According to HSE06 hybrid DFT, an O-on-N substitution complexed with a vacancy on the N sublattice in aluminum nitride (AlN) (lowest-energy configuration for each charge state) (remark: it may have changed its form; not checked against measurements) has an ε(+1/0) − E_VBM at +2% biaxial (001) strain of 3.584 eV.
According to HSE06 hybrid DFT, a Li-on-Zr substitution in monoclinic zirconium dioxide (P21/c) (lowest-energy configuration for each charge state) (remark: a charge isn't stable at this strain; not checked against measurements) has an ε(-1/-3) − E_VBM at +2% biaxial (001) strain of 1.611 eV.
At the HSE06 hybrid DFT level, Zn on Si's site in α-quartz SiO2 (P3221) (in its lowest form at each charge) (remark: the supercell may bias an open shell's anisotropy; it may have changed its form; not checked against measurements) shows an ε(-1/-2) − E_VBM at +2% biaxial (001) strain of 3.229 eV.
According to HSE06 hybrid DFT, an O-on-C substitution complexed with a H interstitial defect in 4H-silicon carbide (lowest-energy configuration for each charge state) (remark: its two charges lie on unlike sites or axes; it may have changed its form; not checked against measurements) has an ε(+1/-1) − E_VBM at +2% biaxial (001) strain of 2.963 eV.